## a-SiO2 with a surface OH coverage of 4.1 per nm², reaction Ru(tmm)(CO)3 → Ru(tmm)(CO)2* + CO (Ru(tmm)(CO)3 = tricarbonyl(trimethylenemethane)ruthenium) at a full inhibitor layer of (3-aminopropyl)triethoxysilane (bound by APTES + H* → SiC7H18NO2* + C2H6O; 1.4 per nm²), 10 Pa gas pressure, 1.45 nm² cell
transition-state theory on r2SCAN+rVV10 results
remark: not checked against measurements; from a constrained structure, not a true saddle; one patch of a glass that a learned potential made; other bonds change too; the slab has a lower form; with estimated vibrations
log10 of the net turnover frequency in s⁻¹ at 150 °C, neglecting competing reactions: -21.3
log10 of the net turnover frequency in s⁻¹ at 250 °C, neglecting competing reactions: -17.6
log10 of the net turnover frequency in s⁻¹ at 350 °C, neglecting competing reactions: -15.0

## amorphous Al2O3 with 7.2 OH per nm², reaction O-H* + Mo(PhEt)2 → O-Mo(PhEt)(PhEt·H)* (Mo(PhEt)2 = bis(ethylbenzene)molybdenum) at a full inhibitor layer of aniline (bound by aniline + OH* → C6H6N* + H2O; 4.5 per nm²), 1.11 nm² cell, gas at 10 Pa
transition-state theory on optB88-vdW//r2SCAN+rVV10 results
remark: not checked against measurements; a structure isn't fully relaxed; a surface atom is drawn up, over an unknown barrier; crowded by its periodic images; from a constrained structure, not a true saddle; one patch of a glass that a learned potential made; the final products' energy is unknown; the slab has a lower form; with estimated vibrations
log10 of the net turnover frequency in s⁻¹ at 150 °C, neglecting competing reactions: -103.7
log10 of the net turnover frequency in s⁻¹ at 250 °C, neglecting competing reactions: -84.3
log10 of the net turnover frequency in s⁻¹ at 350 °C, neglecting competing reactions: -71.2

## amorphous Si3N4 surface with 4.3 NH2 nm⁻² and 4.3 NH nm⁻², reaction N-H* + MoO2Cl2 → N-MoO2Cl* + HCl at a full inhibitor layer of HCOOH (bound by HCOOH + NH2* → CHO2* + NH3; 4.3 per nm²), less one molecule per cell,, 10 Pa gas pressure, 1.16 nm² cell
transition-state theory on optB88-vdW//r2SCAN+rVV10 results
remark: not checked against measurements; its edge-sharing tetrahedra may be unusually reactive; one patch of a glass that a learned potential made; the slab has a lower form; with estimated vibrations
log10 of the net turnover frequency in s⁻¹ at 250 °C, neglecting competing reactions: -0.1
log10 of the net turnover frequency in s⁻¹ at 400 °C, neglecting competing reactions: -0.1
log10 of the net turnover frequency in s⁻¹ at 550 °C, neglecting competing reactions: 0.0

## clean W(110), reaction WCl5 → WCl5* (between the inhibitors) at a full inhibitor layer of butanethiol (bound by BuSH → C4H9* + S* + ½ H2; 2.7 per nm²), 10 Pa gas pressure, 1.48 nm² cell
transition-state theory on optB88-vdW//r2SCAN+rVV10 results
remark: not checked against measurements; from a constrained structure, not a true saddle; the adsorbed precursor is ionized, so this holds only at about one per cell; the inhibitors move aside, over an unknown barrier; the product can fall back, so it assumes a further step that takes 1 s; the top may be a constrained point on the way into the layer; with estimated vibrations
log10 of the net turnover frequency in s⁻¹ at 250 °C, neglecting competing reactions: 4.1
log10 of the net turnover frequency in s⁻¹ at 400 °C, neglecting competing reactions: 2.2
log10 of the net turnover frequency in s⁻¹ at 550 °C, neglecting competing reactions: -0.7

## clean Ru(0001), reaction [CH3S]* + HfCl4 → Cl* + [CH3S]HfCl3 at a full inhibitor layer of methanethiol (bound by MeSH → CH3S* + ½ H2; 6.3 per nm²), 10 Pa gas pressure, 1.57 nm² cell
transition-state theory on optB88-vdW//r2SCAN+rVV10 results
remark: not checked against measurements; a higher saddle may lie on the way; from a constrained structure, not a true saddle; the separated products may be too high; with estimated vibrations
log10 of the net turnover frequency in s⁻¹ at 150 °C, neglecting competing reactions: -9.6
log10 of the net turnover frequency in s⁻¹ at 250 °C, neglecting competing reactions: -6.8
log10 of the net turnover frequency in s⁻¹ at 350 °C, neglecting competing reactions: -4.8

## a-TiO2 with a surface OH coverage of 4.1 per nm², reaction [C5H7O2]* + MoO2Cl2 → Cl* + [C5H7O2]MoO2Cl* at a full inhibitor layer of acetylacetone (enol) (bound by Hacac + OH* → C5H7O2* + H2O; 2.0 per nm²), 10 Pa gas pressure, 1.46 nm² cell
transition-state theory on ωB97M-V//r2SCAN+rVV10 results
remark: not checked against measurements; from a constrained structure, not a true saddle; in the adsorbed product the ligand only bridges to the surface; one patch of a glass that a learned potential made; the constraint may raise the top; the product can fall back, so it assumes a further step that takes 1 s; the top lies beyond the product, and no barrier on the way was located; with estimated vibrations
log10 of the net turnover frequency in s⁻¹ at 550 °C, neglecting competing reactions: -7.6

## a-HfO2 with a surface OH coverage of 6.7 per nm², reaction HfI4 → HfI3* + I*, 10 Pa gas pressure, 1.19 nm² cell
transition-state theory on rev-vdW-DF2//r2SCAN+rVV10 results
remark: this method missed its lab check on sticking probabilities; one patch of a glass that a learned potential made; the product can fall back, so it assumes a further step that takes 1 s
log10 of the net turnover frequency in s⁻¹ at 150 °C, neglecting competing reactions: -4.6
log10 of the net turnover frequency in s⁻¹ at 250 °C, neglecting competing reactions: -3.8
log10 of the net turnover frequency in s⁻¹ at 350 °C, neglecting competing reactions: -3.3
log10 of the net turnover frequency in s⁻¹ at 450 °C, neglecting competing reactions: -2.9

## bare TiN(100), reaction Ru(dmbd)(CO)3 → Ru(dmbd)(CO)2* + CO* (Ru(dmbd)(CO)3 = tricarbonyl(2,3-dimethylbutadiene)ruthenium) at a full inhibitor layer of butylphosphonic acid (bound by BuPO3H2 → PC4H10O3* + ½ H2; 5.6 per nm²), 1.78 nm² cell, gas at 10 Pa
transition-state theory on rev-vdW-DF2//r2SCAN+rVV10 results
remark: not checked against measurements; a surface atom is drawn up, over an unknown barrier; from a constrained structure, not a true saddle; its electronic state is in doubt; the final products' energy is unknown; with estimated vibrations
log10 of the net turnover frequency in s⁻¹ at 150 °C, neglecting competing reactions: -132.1
log10 of the net turnover frequency in s⁻¹ at 250 °C, neglecting competing reactions: -107.4
log10 of the net turnover frequency in s⁻¹ at 350 °C, neglecting competing reactions: -90.6

## clean Mo(110), reaction MoCl5 → MoCl4* + Cl* at a full inhibitor layer of trimethylamine (bound by NMe3 → C3H8N* + ½ H2; 3.3 per nm²), 10 Pa gas pressure, 1.54 nm² cell
transition-state theory on optB88-vdW//r2SCAN+rVV10 results
remark: not checked against measurements; the inhibitors move aside, over an unknown barrier; the product can fall back, so it assumes a further step that takes 1 s; with estimated vibrations
log10 of the net turnover frequency in s⁻¹ at 250 °C, neglecting competing reactions: 1.8
log10 of the net turnover frequency in s⁻¹ at 400 °C, neglecting competing reactions: 1.4
log10 of the net turnover frequency in s⁻¹ at 550 °C, neglecting competing reactions: 1.1

## clean Cu(111), reaction Ru(tmm)(CO)3 → Ru(CO)3* + tmm* (Ru(tmm)(CO)3 = tricarbonyl(trimethylenemethane)ruthenium) at a full inhibitor layer of 1-hexyne (bound by BuCCH → C6H9* + ½ H2; 6.1 per nm²), 10 Pa gas pressure, 1.48 nm² cell
transition-state theory on r2SCAN+rVV10 results
remark: not checked against measurements; from a constrained structure, not a true saddle; the final products' energy is unknown; the inhibitors move aside, over an unknown barrier; with estimated vibrations
log10 of the net turnover frequency in s⁻¹ at 150 °C, neglecting competing reactions: -46.4
log10 of the net turnover frequency in s⁻¹ at 250 °C, neglecting competing reactions: -37.6
log10 of the net turnover frequency in s⁻¹ at 350 °C, neglecting competing reactions: -31.6